Simulation summary

[PBE0@PBE] LiSbF2Br2 (space group Pmn21), (100) surface, 5.9 Å film: VBM depth below vacuum = 7.04 eV
[PET-MAD-S 1.6 (machine-learned potential)] monoclinic Hf6CN5 (space group #12): volume = 11.8 Å³/atom
[PBE] CsOs2O6 (space group I41/amd), neutral Cs vacancy, 36-atom cell: density of states N(E) averaged over approximately EF ± 0.4 eV = 0.603 states/eV per atom
[PBE0@PBE] thortveitite-type Cd2As2O7(110) surface, film thickness 16.7 Å: CBM depth below vacuum = 4.79 eV